## Mg₄AgGa₅ (P4/mmm), (101) face, t_film = 11.9 Å
r2SCAN meta-GGA results
remark: doubtful: the cells may differ in a second way, such as a distortion that only some of them made, so their differences needn't come from the stated change
E_vac − EF: 3.77 eV

## LaMnTiGe₂ (I-4m2), (100) face, t_film = 8.1 Å
BEEF-vdW results
remark: doubtful
E_vac − EF: 4.06 eV